Computed values

compound, space group, case, method, result
L10 FePd, -, "(001) slab, Pd termination above Fe and, on the other side, Fe termination above Pd", r2SCAN, mean surface energy 2.06 J/m²; mean tensile surface stress averaged over directions 2.0 N/m
Zr8Pd3Zn, P4/mmm, "(001) surface, ending in Zn over Zr and, on the other side, ending in Zr over Zr, Pd, Zr, Zr, Pd, Zr, Zr and Pd", r2SCAN, mean surface energy 1.71 J/m²; mean tensile surface stress averaged over directions 1.8 N/m
Zr₂VFe₃, "R-3m, rhombohedral", "(10-11) slab, Zr termination above Fe and, on the other side, VFe₂ termination above Zr", r2SCAN, mean surface energy 2.37 J/m²; mean tensile surface stress averaged over directions 1.3 N/m
Hg₂BeTe₃, "Cmc2₁, orthorhombic", "(110) slab, HgBeTe termination above Te and, on the other side, Te termination above Hg", r2SCAN+rVV10, mean surface energy 0.30 J/m²; mean tensile surface stress averaged over directions 0.3 N/m
BaPdGe₃, "I4mm, tetragonal", "(101) slab, half a plane of Ba termination above Ge and Pd and, on the other side, half a plane of Ba termination above Ge and Ge", r2SCAN, mean surface energy 0.85 J/m²; mean tensile surface stress averaged over directions 1.5 N/m
Cu2Al2TeSe3, C2, "(110) surface, ending in Te over Al and, on the other side, ending in Cu over Se", r2SCAN, mean surface energy 0.45 J/m²; mean tensile surface stress averaged over directions 0.2 N/m
Mn₃PdN antiperovskite, -, "(110) slab, MnPdN termination above 2 Mn and, on the other side, 2 Mn termination above MnPdN", r2SCAN, mean surface energy 1.71 J/m²; mean tensile surface stress averaged over directions 1.3 N/m
Sc₈CO₃N₃, "R-3m, rhombohedral", "(01-12) slab, Sc₄O₂N₂ termination above Sc₄CON and, on the other side, Sc₄CON termination above Sc₄O₂N₂", r2SCAN, mean surface energy 1.36 J/m²; mean tensile surface stress averaged over directions 2.9 N/m
LaSn₂, "Cmmm, orthorhombic", "(001) slab, La₂Sn termination above 3 Sn and, on the other side, 3 Sn termination above La₂Sn", r2SCAN, mean surface energy 1.03 J/m²; mean tensile surface stress averaged over directions 0.8 N/m
NbP₂, "C2/m, monoclinic", "(001) slab, Nb termination above P and, on the other side, P termination above P", r2SCAN, mean surface energy 1.73 J/m²; mean tensile surface stress averaged over directions 0.9 N/m
Mn₃Sn₂Ge, "P6/mmm, hexagonal", "(0001) slab, Mn₃Ge termination above 2 Sn and, on the other side, 2 Sn termination above Mn₃Ge", r2SCAN, mean surface energy 0.95 J/m²; mean tensile surface stress averaged over directions 0.3 N/m
PdAuIn2, P-3m1, "(10-11) surface, ending in In over Au and, on the other side, ending in Pd over In", r2SCAN, mean surface energy 0.93 J/m²; mean tensile surface stress averaged over directions 0.4 N/m
YMgZn, P-62m, "(11-20) surface, ending in 2 Mg over 3 Zn and, on the other side, ending in Mg over 2 Y", r2SCAN, mean surface energy 1.16 J/m²; mean tensile surface stress averaged over directions 0.9 N/m
MgSn₃Te₄, "P4/mmm, tetragonal", "(001) slab, Sn termination above Te and, on the other side, SnTe termination above Sn", r2SCAN+rVV10, mean surface energy 0.32 J/m²; mean tensile surface stress averaged over directions -0.2 N/m
Ho₆Ni₂Sn, "Immm, orthorhombic", "(011) slab, Sn termination above Ho and, on the other side, Ho termination above Ni", r2SCAN, mean surface energy 1.19 J/m²; mean tensile surface stress averaged over directions 1.1 N/m
tetragonal Ni₃P, -, "(101) slab, Ni termination above Ni and NiP and, on the other side, P termination above Ni", r2SCAN, mean surface energy 1.89 J/m²; mean tensile surface stress averaged over directions 2.4 N/m
LiEu₂IrO₆, "P2₁/c, monoclinic", "(001) slab, 2 O termination above LiIr and, on the other side, Eu₂O₂ termination above 2 O", r2SCAN, mean surface energy 1.45 J/m²; mean tensile surface stress averaged over directions 0.6 N/m
triclinic WO₃, "P-1, triclinic", "(010) slab, 2 O termination above W₂O₃ and, on the other side, 2 O termination above W₂O₄", r2SCAN, mean surface energy 0.60 J/m²; empty surface states below conduction bottom 0.33 eV; mean tensile surface stress averaged over directions 2.2 N/m
cubic Zr2C, Fd-3m, "(110) surface, ending in Zr over C and, on the other side, ending in Zr2C over Zr", r2SCAN, mean surface energy 2.62 J/m²; mean tensile surface stress averaged over directions 1.5 N/m
Cu2InAlSe4, I-4, "(101) surface, ending in Cu over Se and Cu and, on the other side, ending in Se over Al", r2SCAN, mean surface energy 0.46 J/m²; mean tensile surface stress averaged over directions 0.1 N/m
La₂RuRh₃P₄, "P-4m2, tetragonal", "(001) slab, La termination above Rh and, on the other side, P termination above RuRh", r2SCAN, mean surface energy 1.48 J/m²; mean tensile surface stress averaged over directions 0.3 N/m
YbAuIn, "P-62m, hexagonal", "(10-10) slab, In termination above Au and, on the other side, YbAuIn termination above In", r2SCAN, mean surface energy 1.05 J/m²; mean tensile surface stress averaged over directions 0.7 N/m
Cr₃Pt, "Pm-3n, cubic", "(111) slab, 3 Cr termination above Pt and, on the other side, Pt termination above 3 Cr", r2SCAN, mean surface energy 2.11 J/m²; mean tensile surface stress averaged over directions 0.1 N/m
CoBe₅, "F-43m, cubic", "(100) slab, half a plane of Be termination above 2 Be", r2SCAN, mean surface energy 2.62 J/m²; mean tensile surface stress averaged over directions -0.7 N/m